Simulation summary

Q: What does DFT (LDA) give for substitutional Co on the Ti site (7-fold site) in Ti$_5$Te$_4$ (I4/m) (substitution level 1/15) (remark: doubtful: it includes the strain energy of another functional's geometry)?
A: The substitution energy is 1.58 eV.

Q: What does N12 give for a neutral missing Se atom (site 1 of 7) in Pt$_4$TiS$_3$Se$_7$ (P3m1) (simulation box of 45 atoms) (remark: doubtful: the average over energy may be far from the value at the Fermi level itself, and can even change the other way)?
A: The density of states within about 0.4 eV of the Fermi energy is 0.304 states/eV per atom.